When ordered PbHgSe0.5Te1.5 in Cm, No. 8 (+1.2% uniaxial strain along [010]) is calculated with PBE, the lattice constant a is 16.05 Å, the lattice constant b is 4.640 Å, the lattice constant c is 7.906 Å, the density is 7.306 g/cm³, the mean distance to the nearest neighbour is 2.848 Å and the shortest distance from Hg to its first shell of neighbours is 2.714 Å. When HfMoSeTe3 in P3m1 (+1% biaxial strain in the (0001) plane) is calculated with rev-vdW-DF2, the lattice constant a is 3.681 Å, the lattice constant c is 13.57 Å, the density is 7.675 g/cm³, the mean distance to the nearest neighbour is 2.749 Å, the shortest distance from Hf to its first shell of neighbours is 2.663 Å and the longest distance from Hf to its first shell of neighbours is 2.890 Å. We ran r2SCAN on Cd2HgS3 in I-4m2 (+1% biaxial strain in the (001) plane) and found that its lowest optical phonon at the zone centre (negative if imaginary) is 30.79 cm⁻¹. When ordered CdCuS1.5Se0.5 in Cm, No. 8 is calculated with SevenNet-l3i5 (machine-learned potential), the shear modulus (Hill average) is 11.88 GPa, the Young's modulus (Hill average) is 33.35 GPa, the Poisson's ratio (Hill average) is 0.403, the longitudinal speed of sound in a polycrystal is 3.879 km/s, the transverse speed of sound in a polycrystal is 1.563 km/s and the elastic Debye temperature is 186.7 K. When Fe4O9Ta2 in P-3c1, No. 165 (+1.5% biaxial strain in the (0001) plane, other dimensions held) is calculated with MACE-MPA-0 (machine-learned potential), the energy relative to the unstrained cell is 5.555 meV/atom and the mean in-plane stress, positive in tension is 4.914 GPa. When MgScLuO4 in I4mm is calculated with SevenNet-0 (machine-learned potential) (remark: without LO-TO splitting), the highest zone-center phonon frequency is 862 cm-1. We ran r2SCAN on ordered Zr0.5Hf0.5GeS4 in Immm, No. 71 and found that its density of states within about 0.4 eV of the Fermi level is 0.155 states/eV per atom. We ran CHGNet 0.3.0 (machine-learned potential) on ordered Mg0.75Cd0.25 in Pm-3m, No. 221 and found that its bulk modulus is 35 GPa. When ThRu2Ga2 in I4/mmm is calculated with PET-OMat-S (machine-learned potential), the elastic constant C44 is 12.98 GPa, the Poisson's ratio (Hill average) is 0.401, the longitudinal speed of sound in a polycrystal is 4.142 km/s, the transverse speed of sound in a polycrystal is 1.683 km/s and the elastic Debye temperature is 214.1 K. When VNiI2F in C2/m is calculated with LDA, the net magnetic moment is 0.00 μB/atom. We ran PBE on PdPtZn2 in Pmmm, No. 47 and found that its density of states at the Fermi level is 0.198 states/eV per atom and its mean Fermi velocity is 11.24 10⁵ m/s. When Nb3W4 in C2/m, No. 12 (on the lattice of W4Mo3) is calculated with r2SCAN, the density of states within about 0.2 eV of the Fermi level is 0.438 states/eV per atom. When GeN4OSeSi3 in P1, No. 1 is calculated with PBE, the formation energy is -0.97 eV/atom. When ordered Si0.75Ge0.25O2 in R-3, No. 148 (+3% biaxial strain in the (0001) plane) is calculated with rigid-ion Morse (force field), the volume is 8.4 Å³/atom. We ran PBE on IrSnO4 in Cmmm and found that its density of states within about 0.2 eV of the Fermi level is 0.452 states/eV per atom, its spin polarisation near the Fermi level is -7.02 % and its largest spin moment on one atom is 0.320 μB. We ran mBJ on SnGe4Se3Te2 in R3m and found that its computed band gap is 0.43 eV. We ran PBE on tellurium (Te) in Pm-3m, No. 221 and found that its density of states within about 0.2 eV of the Fermi level is 0.592 states/eV per atom. When rutile nickelous fluoride in P4_2/mnm, No. 136 is calculated with r2SCAN0, the computed smallest direct gap is 7.904 eV and the largest spin moment on one atom is 1.817 μB. In the lab, NiF2 (P42/mnm) shows a band gap of 9.0 eV and an ordered moment of 2 μB (tetragonal, for Ni, 23 K). We ran GFN1-xTB (tight binding) on ordered Ge0.5Si2.5N4 in I-4, No. 82 (at 12 GPa) and found that its computed band gap is 4.51 eV. When TiW in Cmmm, No. 65 is calculated with PBE+SOC, the density of states at the Fermi level is 1.447 states/eV per atom and the mean Fermi velocity is 3.704 10⁵ m/s. We ran PET-MAD-S 1.6 (machine-learned potential) on LaYSb2 in P4/mmm and found that its formation energy is -1.43 eV/atom. When CoCs2F6Na in Fm-3m, No. 225 (-1.5% uniaxial strain along [111], other dimensions held) is calculated with PET-OMat-S (machine-learned potential), the energy relative to the unstrained cell is 0.823 meV/atom and the uniaxial stress, positive in tension is -1.051 GPa. When MgPbSn2O6 in R3 is calculated with PBE, the computed smallest direct gap is 2.257 eV. When ordered Ge0.1Si0.9 in R3m, No. 160 is calculated with PBE, the mean electron effective mass is 0.26 m_e.